{"formula": "LiGaSe2", "sg": "R3m", "case": "(11-20) surface, 8.1 Å film", "xc": "DFT (LDA)", "ionization potential [eV]": 5.95}